First-principles data

crystal & space group & system & theory & remark & result \\
\hline
Sr$_{2}$Pt$_{2}$Al & Immm & - & HSE06 hybrid DFT & - & calculated VBM–CBM gap 0.00 eV \\
delta-Pd$_{2}$Al$_{3}$ & - & ε$_{biax}$ = -1% in the (11$\bar{2}$0) plane & EAM (force field) & - & elastic strain energy -6.164 meV per atom; mean in-plane stress σ$_{∥}$ (positive = tensile) 2.715 GPa \\
MoIr & P4/mmm & - & PET-OMAD-S (machine-learned potential) & - & bulk modulus B$_{0}$ 304 GPa \\
CuScO$_{2}$ & Pna2$_{1}$ & - & DFT (PBEsol) & without LO-TO splitting & ω$_{max}$(Γ) 622 cm^-1 \\